Calculated properties

Formula & Case & Method & Remark & Result \\
\hline
aqueous equilibrium [Ge(C₂O₄)(OH)₃(H₂O)]⁻ + C₂H₂O₄ ⇌ [Ge(C₂O₄)₂(OH)(H₂O)]⁻ + 2 H₂O & ligand, in any protonation state: oxalate & PBE0-D3(BJ)/SMD//B3LYP-D4 with no outer waters & not checked against measurements, and ωB97M-V/SMD's mean absolute error on binding constants is 9.3 log units & log_10 K (25 °C) 9.2 \\
reaction of [Mo(OH)₄(H₂O)₂] with C₂H₄O₂ in water to give [Mo(C₂H₃O₂)(OH)₃(H₂O)₂] and H₂O & ligand, in any protonation state: acetate & ωB97M-V/SMD//B3LYP-D4 with 12 explicit outer waters & not checked against measurements, and ωB97M-V/SMD's mean absolute error on binding constants is 2.5 log units & log_10 K (25 °C) 2.5; ΔrG° at 25 °C -14.0 kJ/mol \\
the aqueous equilibrium [Ge(C2H3O2)(OH)5]²⁻ + C2H4O2 ⇌ [Ge(C2H3O2)2(OH)4]²⁻ + H2O & ligand, in any protonation state: acetate & PBE0-D3(BJ)/SMD//B3LYP-D4 with no outer waters & not checked against measurements, and ωB97M-V/SMD's mean absolute error on binding constants is 9.3 log units & log_10 K (25 °C) 4.1 \\
reaction of [Hf(OH)₄(H₂O)₂] with C₅H₉NO₂ in water to give [Hf(C₅H₉NO₂)(OH)₄(H₂O)] and H₂O & ligand, in any protonation state: L-prolinate & r2SCAN-D4/SMD//B3LYP-D4 with no outer waters & not checked against measurements, and ωB97M-V/SMD's mean absolute error on binding constants is 9.3 log units & log_10 K (25 °C) 3.1 \\
formation of [Hf(C₂H₅O₂)(OH)₅]²⁻ from [Hf(OH)₆]²⁻ and C₂H₆O₂ in aqueous solution with release of H₂O & ligand, in any protonation state: ethylene glycol & DLPNO-CCSD(T)/CBS//B3LYP-D4 plus ωB97M-V/SMD solvation with no outer waters & not checked against measurements, and ωB97M-V/SMD's mean absolute error on binding constants is 9.3 log units & log_10 K (25 °C) 0.7 \\
formation of [Ge(C₆H₅O)(OH)₅]²⁻ from [Ge(OH)₆]²⁻ and C₆H₆O in aqueous solution with release of H₂O & ligand, in any protonation state: phenolate & ωB97M-V/SMD//B3LYP-D4 with 12 explicit outer waters & not checked against measurements, and ωB97M-V/SMD's mean absolute error on binding constants is 2.5 log units & log_10 K (25 °C) 2.0; ΔrG° at 25 °C -11.4 kJ/mol \\
reaction [Zr(OH)₄(H₂O)₂] + C₆H₅NO₂ ⇌ [Zr(C₆H₄NO₂)(OH)₃(H₂O)] + 2 H₂O in aqueous solution & ligand, in any protonation state: picolinate & r2SCAN-D4/SMD//B3LYP-D4 with no outer waters & not checked against measurements, and ωB97M-V/SMD's mean absolute error on binding constants is 9.3 log units & log_10 K (25 °C) 8.4 \\
reaction [Zr(OH)₄(H₂O)₂] + C₅H₉NO₄ ⇌ [Zr(C₅H₈NO₄)(OH)₃(H₂O)] + 2 H₂O in aqueous solution & ligand, in any protonation state: L-glutamate & PBE0-D3(BJ)/SMD//B3LYP-D4 with no outer waters & not checked against measurements, and ωB97M-V/SMD's mean absolute error on binding constants is 9.3 log units & log_10 K (25 °C) 8.9 \\